TeSeO₆ (C2)
functional: PET-OMAD-S+D3(BJ) (machine-learned potential)
ΔE_mix vs. C2/m TeO₃ and C2/m SeO₃: 14.72 meV/atom